Simulation summary

Crystal	Space group	Case	Functional	Remark	Result
orthorhombic VW3O8	#65	-	DFT (PBE)	doubtful	average DOS within approximately ±0.4 eV of the Fermi level 0.449 states/eV per atom
monoclinic GaTlMg10	#5	-4.5% biaxial (001) strain at constant perpendicular cell length	PBE+D3	-	average DOS within approximately ±0.4 eV of the Fermi level 0.371 states/eV per atom
orthorhombic Ti2ZrHfSi8	#38	-1% biaxial strain parallel to (001)	SCAN	-	average DOS within approximately ±0.4 eV of the Fermi level 0.239 states/eV per atom
orthorhombic AlB5As6	#38	-	r²SCAN+rVV10	doubtful	average DOS within approximately ±0.4 eV of the Fermi level 0.055 states/eV per atom
monoclinic Sn3CuAu2	#12	-	BLYP	-	average DOS within approximately ±0.4 eV of the Fermi level 0.414 states/eV per atom
Hf3W3CN5	P3m1	-	revTPSS	-	average DOS within approximately ±0.4 eV of the Fermi level 0.420 states/eV per atom
monoclinic Nb2S3Se	#6	-	r²SCAN+rVV10	doubtful	average DOS within approximately ±0.4 eV of the Fermi level 0.634 states/eV per atom
orthorhombic Fe4Ba2S3Se3	#38	shear strain of +4.5% between the [010] and [001] directions	DFT (PBEsol)	doubtful	average DOS within approximately ±0.4 eV of the Fermi level 0.680 states/eV per atom; strain energy per atom 2.666 meV atom⁻¹; shear component of the stress tensor 0.938 GPa